According to ωB97M-V/SMD//B3LYP-D4 with 12 explicit outer waters plus a DLPNO-CCSD(T) correction found without them, H⁺ dissociation from C<sub>3</sub>H<sub>8</sub>NO<sub>3</sub>⁺ (the conjugate acid of C<sub>3</sub>H<sub>7</sub>NO<sub>3</sub>) in aqueous medium (ligand, in any protonation state: L-serinate) (remark: the method's mean absolute error on like measurements is 1.0 log units) has a pKa at 25 °C of 3.1.
At the LC-ωPBE-D3(BJ)/SMD//B3LYP-D4 with no outer waters and a literature proton hydration energy level, the aqueous equilibrium [ZnCl(H2O)5]⁺ ⇌ [ZnCl(OH)(H2O)2] + 2 H2O + H⁺ (remark: the same calculation in ωB97M-V/SMD missed its lab check; the method's mean absolute error on like measurements is 4.1 log units) shows a pKa at 25 °C of 5.6.
At the r²SCAN-D4/SMD//B3LYP-D4 with 12 explicit outer waters level, the deprotonation of [WO(C<sub>4</sub>H<sub>4</sub>O<sub>6</sub>)(OH)<sub>2</sub>(H<sub>2</sub>O)] in water to give [WO<sub>2</sub>(C<sub>4</sub>H<sub>4</sub>O<sub>6</sub>)(OH)]⁻, H<sub>2</sub>O and H⁺ (ligand, in any protonation state: L-tartrate) (remark: the same calculation in ωB97M-V/SMD missed its lab check; the method's mean absolute error on like measurements is 2.6 log units) shows a pKa at 25 °C of -1.2.
At the PBE0-D3(BJ)/SMD//B3LYP-D4 with no outer waters and a literature proton hydration energy level, the acid dissociation [MgCl(H<sub>2</sub>O)<sub>5</sub>]⁺ ⇌ [MgCl(OH)(H<sub>2</sub>O)<sub>4</sub>] + H⁺ in water (remark: the same calculation in ωB97M-V/SMD missed its lab check; the method's mean absolute error on like measurements is 4.1 log units) shows a pKa at 25 °C of 15.1.
According to PBE0-D3(BJ)/SMD//B3LYP-D4 with 12 explicit outer waters, the deprotonation of [VO(O<sub>2</sub>)(OH)(H<sub>2</sub>O)<sub>2</sub>] in water to give [VO(O<sub>2</sub>)(OH)<sub>2</sub>]⁻, H<sub>2</sub>O and H⁺ (ligand, in any protonation state: peroxide) (remark: the same calculation in ωB97M-V/SMD missed its lab check; the method's mean absolute error on like measurements is 2.2 log units) has a pKa at 25 °C of -0.8.
At the DLPNO-CCSD(T)/CBS//B3LYP-D4 plus ωB97M-V/SMD solvation with no outer waters and a literature proton hydration energy level, H⁺ release in aqueous medium ([AsCl<sub>2</sub>(OH)] + H<sub>2</sub>O ⇄ [AsCl<sub>2</sub>(OH)<sub>2</sub>]⁻ + H⁺) (remark: the same calculation in ωB97M-V/SMD missed its lab check; the method's mean absolute error on like measurements is 4.4 log units) shows a pKa at 25 °C of 4.0.
According to ωB97M-V/C-PCM//B3LYP-D4 with no outer waters and a literature proton hydration energy, the deprotonation of [CdCl<sub>2</sub>(H<sub>2</sub>O)<sub>4</sub>] in water to give [CdCl<sub>2</sub>(OH)(H<sub>2</sub>O)<sub>2</sub>]⁻, H<sub>2</sub>O and H⁺ (remark: the same calculation in ωB97M-V/SMD missed its lab check) has a pKa at 25 °C of 11.1.
At the ωB97M-V/C-PCM//B3LYP-D4 with no outer waters and a literature proton hydration energy level, the dissociation of C<sub>6</sub>H<sub>8</sub>N<sub>3</sub>O<sub>2</sub>⁻ into H⁺ and C<sub>6</sub>H<sub>7</sub>N<sub>3</sub>O<sub>2</sub>²⁻ in water (ligand, in any protonation state: L-histidinate) (remark: the same calculation in ωB97M-V/SMD missed its lab check) shows a pKa at 25 °C of 18.7.
According to ωB97M-V/SMD//B3LYP-D4 with no outer waters and a literature proton hydration energy, the aqueous equilibrium [Ge(OH)(H2O)3]⁺ ⇌ [Ge(OH)2(H2O)] + H2O + H⁺ (remark: this method missed its lab check; the method's mean absolute error on like measurements is 4.1 log units) has a pKa at 25 °C of -4.8 and a standard Gibbs energy of reaction at 25 °C of -27.3 kJ/mol.
According to LC-ωPBE-D3(BJ)/SMD//B3LYP-D4 with no outer waters and a literature proton hydration energy, the aqueous equilibrium [In(C6H5N3)(H2O)5]³⁺ + H2O ⇌ [In(C6H4N3)(H2O)6]²⁺ + H⁺ (ligand, in any protonation state: benzotriazole) (remark: the same calculation in ωB97M-V/SMD missed its lab check; the method's mean absolute error on like measurements is 4.1 log units) has a pKa at 25 °C of 7.0.
At the PBE0-D3(BJ)/SMD//B3LYP-D4 with no outer waters and a literature proton hydration energy level, the aqueous-phase reaction C<sub>2</sub>H<sub>7</sub>NO = C<sub>2</sub>H<sub>6</sub>NO⁻ + H⁺ (ligand, in any protonation state: ethanolamine) (remark: the same calculation in ωB97M-V/SMD missed its lab check; the method's mean absolute error on like measurements is 3.8 log units) shows a pKa at 25 °C of 26.2.
At the ωB97M-V/C-PCM//B3LYP-D4 with no outer waters and a literature proton hydration energy level, the aqueous equilibrium C3H8NO2⁺ ⇌ C3H7NO2 + H⁺ (ligand, in any protonation state: L-alaninate) (remark: the same calculation in ωB97M-V/SMD missed its lab check) shows a pKa at 25 °C of 2.0.
At the ωB97M-V/SMD//B3LYP-D4 with 12 explicit outer waters level, [Sb(C<sub>2</sub>H<sub>3</sub>O<sub>2</sub>)(OH)<sub>2</sub>(H<sub>2</sub>O)] = [Sb(C<sub>2</sub>H<sub>3</sub>O<sub>2</sub>)(OH)<sub>3</sub>]⁻ + H⁺ in aqueous solution (ligand, in any protonation state: acetate) (remark: this method missed its lab check; the method's mean absolute error on like measurements is 1.6 log units) shows a pKa at 25 °C of 5.8 and a standard Gibbs energy of reaction at 25 °C of 32.9 kJ/mol.
At the r²SCAN-D4/SMD//B3LYP-D4 with 12 explicit outer waters level, the formation of [Cu(C<sub>2</sub>H<sub>7</sub>NO)(OH)(H<sub>2</sub>O)<sub>2</sub>]⁺(aq) from [Cu(C<sub>2</sub>H<sub>7</sub>NO)(H<sub>2</sub>O)<sub>4</sub>]²⁺(aq) with release of H⁺ and H<sub>2</sub>O into solution (ligand, in any protonation state: ethanolamine) (remark: the same calculation in ωB97M-V/SMD missed its lab check; the method's mean absolute error on like measurements is 2.6 log units) shows a pKa at 25 °C of 3.3.
According to ωB97M-V/SMD//B3LYP-D4 with no outer waters and a literature proton hydration energy, the aqueous equilibrium [La(NH3)(H2O)7]³⁺ + H2O ⇌ [La(NH3)(OH)(H2O)7]²⁺ + H⁺ (remark: this method missed its lab check; the method's mean absolute error on like measurements is 4.1 log units) has a pKa at 25 °C of 11.5 and a standard Gibbs energy of reaction at 25 °C of 65.4 kJ/mol.
According to ωB97M-V/SMD//B3LYP-D4 with no outer waters and a literature proton hydration energy, the aqueous protolytic equilibrium [RuO(H<sub>2</sub>O)<sub>5</sub>]²⁺ ⇄ [Ru(OH)<sub>3</sub>(H<sub>2</sub>O)<sub>3</sub>]⁺ + H⁺ (remark: this method missed its lab check; the method's mean absolute error on like measurements is 4.1 log units) has a pKa at 25 °C of -3.7 and a standard Gibbs energy of reaction at 25 °C of -21.2 kJ/mol.
At the ωB97M-V/SMD//B3LYP-D4 with 12 explicit outer waters level, the aqueous protolytic equilibrium [Fe(H<sub>2</sub>O)<sub>6</sub>]²⁺ ⇄ [Fe(OH)(H<sub>2</sub>O)<sub>5</sub>]⁺ + H⁺ (remark: this method missed its lab check; the method's mean absolute error on like measurements is 1.6 log units) shows a pKa at 25 °C of 7.1 and a standard Gibbs energy of reaction at 25 °C of 40.8 kJ/mol.
At the r²SCAN-D4/SMD//B3LYP-D4 with 12 explicit outer waters level, the aqueous equilibrium [Mn(OH)(H2O)5]²⁺ ⇌ [Mn(OH)2(H2O)4]⁺ + H⁺ (remark: the same calculation in ωB97M-V/SMD missed its lab check; the method's mean absolute error on like measurements is 2.6 log units; a structure keeps a stray imaginary mode) shows a pKa at 25 °C of 1.4.
According to r²SCAN-D4/SMD//B3LYP-D4 with 12 explicit outer waters, the aqueous protolytic equilibrium [Mg(NH<sub>2</sub>OH)(H<sub>2</sub>O)<sub>5</sub>]²⁺ ⇄ [Mg(NH<sub>2</sub>OH)(OH)(H<sub>2</sub>O)<sub>4</sub>]⁺ + H⁺ (ligand, in any protonation state: hydroxylamine) (remark: the same calculation in ωB97M-V/SMD missed its lab check; the method's mean absolute error on like measurements is 2.6 log units) has a pKa at 25 °C of 6.0.
According to ωB97M-V/C-PCM//B3LYP-D4 with no outer waters and a literature proton hydration energy, the acid-base equilibrium [TiO(OH)<sub>3</sub>]⁻ + H<sub>2</sub>O ⇌ H⁺ + [TiO(OH)<sub>4</sub>]²⁻ in water (remark: the same calculation in ωB97M-V/SMD missed its lab check) has a pKa at 25 °C of 23.1.
At the LC-ωPBE-D3(BJ)/SMD//B3LYP-D4 with no outer waters and a literature proton hydration energy level, the deprotonation of [ReO<sub>3</sub>F(H<sub>2</sub>O)<sub>2</sub>] in water to give [ReO<sub>3</sub>F(OH)]⁻, H<sub>2</sub>O and H⁺ (remark: the same calculation in ωB97M-V/SMD missed its lab check; the method's mean absolute error on like measurements is 4.1 log units) shows a pKa at 25 °C of -0.4.
At the PBE0-D3(BJ)/SMD//B3LYP-D4 with no outer waters and a literature proton hydration energy level, the aqueous-phase reaction C<sub>2</sub>H<sub>3</sub>N<sub>3</sub> = C<sub>2</sub>H<sub>2</sub>N<sub>3</sub>⁻ + H⁺ (ligand, in any protonation state: 1,2,3-triazole) (remark: the same calculation in ωB97M-V/SMD missed its lab check; the method's mean absolute error on like measurements is 3.8 log units) shows a pKa at 25 °C of 14.7.
According to r²SCAN-D4/SMD//B3LYP-D4 with 12 explicit outer waters, the aqueous equilibrium [Sn(C3H4N2)(H2O)3]²⁺ ⇌ [Sn(C3H4N2)(OH)(H2O)]⁺ + H2O + H⁺ (ligand, in any protonation state: imidazole) (remark: the same calculation in ωB97M-V/SMD missed its lab check; the method's mean absolute error on like measurements is 2.6 log units) has a pKa at 25 °C of -2.5.
At the PBE0-D3(BJ)/SMD//B3LYP-D4 with 12 explicit outer waters level, the aqueous-phase reaction Fe(OH)<sub>2</sub>(H<sub>2</sub>O)<sub>4</sub> → Fe(OH)<sub>3</sub>(H<sub>2</sub>O)⁻ + 2 H<sub>2</sub>O + H⁺ (remark: the same calculation in ωB97M-V/SMD missed its lab check; the method's mean absolute error on like measurements is 2.2 log units) shows a pKa at 25 °C of 10.1.
At the r²SCAN-D4/SMD//B3LYP-D4 with no outer waters and a literature proton hydration energy level, the acid dissociation [In(SO<sub>4</sub>)(H<sub>2</sub>O)<sub>5</sub>]⁺ ⇌ [In(SO<sub>4</sub>)(OH)(H<sub>2</sub>O)<sub>4</sub>] + H⁺ in water (ligand, in any protonation state: sulfate) (remark: the same calculation in ωB97M-V/SMD missed its lab check; the method's mean absolute error on like measurements is 4.0 log units) shows a pKa at 25 °C of 1.5.
At the PBE0-D3(BJ)/SMD//B3LYP-D4 with no outer waters and a literature proton hydration energy level, the aqueous equilibrium [IrCl(H2O)5]²⁺ ⇌ [IrCl(OH)(H2O)4]⁺ + H⁺ (remark: the same calculation in ωB97M-V/SMD missed its lab check; the method's mean absolute error on like measurements is 4.1 log units; a structure keeps a stray imaginary mode) shows a pKa at 25 °C of 1.4.
At the PBE0-D3(BJ)/SMD//B3LYP-D4 with 12 explicit outer waters level, the acid dissociation equilibrium [Y(H<sub>2</sub>O)<sub>8</sub>]³⁺ ⇌ [Y(OH)(H<sub>2</sub>O)<sub>7</sub>]²⁺ + H⁺ in water (remark: the same calculation in ωB97M-V/SMD missed its lab check; the method's mean absolute error on like measurements is 2.2 log units) shows a pKa at 25 °C of 4.6.
According to PBE0-D3(BJ)/SMD//B3LYP-D4 with 12 explicit outer waters, the aqueous equilibrium [NbO(C2H4NO2)(OH)2(H2O)] ⇌ [NbO(C2H4NO2)(OH)3]⁻ + H⁺ (ligand, in any protonation state: glycinate) (remark: the same calculation in ωB97M-V/SMD missed its lab check; the method's mean absolute error on like measurements is 2.2 log units) has a pKa at 25 °C of 3.9.
According to ωB97M-V/SMD//B3LYP-D4 with no outer waters and a literature proton hydration energy, the aqueous-phase reaction C<sub>3</sub>H<sub>4</sub>N<sub>2</sub> = C<sub>3</sub>H<sub>3</sub>N<sub>2</sub>⁻ + H⁺ (ligand, in any protonation state: pyrazole) (remark: this method missed its lab check; the method's mean absolute error on like measurements is 3.0 log units) has a pKa at 25 °C of 18.4 and a standard Gibbs energy of reaction at 25 °C of 104.8 kJ/mol.
According to ωB97M-V/SMD//B3LYP-D4 with 12 explicit outer waters, the aqueous equilibrium [Ge(C6H6O7)(OH)2(H2O)2] ⇌ [Ge(C6H5O7)(OH)2(H2O)]⁻ + H2O + H⁺ (ligand, in any protonation state: citrate) (remark: this method missed its lab check; the method's mean absolute error on like measurements is 1.6 log units) has a pKa at 25 °C of -1.4 and a standard Gibbs energy of reaction at 25 °C of -8.0 kJ/mol.
At the LC-ωPBE-D3(BJ)/SMD//B3LYP-D4 with no outer waters and a literature proton hydration energy level, aqueous dissociation ([Zn(C<sub>2</sub>H<sub>7</sub>NO)(H<sub>2</sub>O)<sub>4</sub>]^2+ = [Zn(C<sub>2</sub>H<sub>7</sub>NO)(OH)(H<sub>2</sub>O)]^+ + 2 H<sub>2</sub>O + H^+) (ligand, in any protonation state: ethanolamine) (remark: the same calculation in ωB97M-V/SMD missed its lab check; the method's mean absolute error on like measurements is 4.1 log units) shows a pKa at 25 °C of 8.1.
At the ωB97M-V/C-PCM//B3LYP-D4 with no outer waters and a literature proton hydration energy level, the deprotonation of [Zn(C<sub>4</sub>H<sub>4</sub>O<sub>6</sub>)(H<sub>2</sub>O)<sub>5</sub>] in water to give [Zn(C<sub>4</sub>H<sub>4</sub>O<sub>6</sub>)(OH)(H<sub>2</sub>O)<sub>3</sub>]⁻, H<sub>2</sub>O and H⁺ (ligand, in any protonation state: L-tartrate) (remark: the same calculation in ωB97M-V/SMD missed its lab check) shows a pKa at 25 °C of 11.6.